First-principles data

According to optB86b-vdW, the HfSe2 monolayer supported on a polar α-In2Se3-like In2S3 monolayer (cells: 1×1 on 1×1, polar layer: strained to match, dipole toward HfSe2, fourfold side at the interface) (remark: not checked against measurements) has an energy of the valence band top measured from the vacuum level above of -5.401 eV and a CB edge position vs. top vacuum level of -5.149 eV.